formula; space group; system; method; result
SnZnSe2; R3m; -; PBE+D3(BJ); lowest optical phonon at the zone centre (negative if imaginary) 36.45 cm⁻¹
orthorhombic SnSi2C3; Cmc21; -; DFT (r2SCAN); bulk modulus 196 GPa
rhombohedral ordered Ga0.5Al1.5O3; R3; point defect Ge_{Ga}, site fraction 1/4; DFT (LDA); "net spin moment of the cell 0.927 μB; largest spin moment on one atom 0.311 μB"
Ba2Sr2Hf3ZrO12; P-1; -; DFT-PBE; formation energy -3.38 eV/atom